Calculated properties

formula & symmetry & method & total magnetic moment per atom [μ_B/atom] \\
\hline
CoCr5S8 & P-1 & r²SCAN & 0.00 \\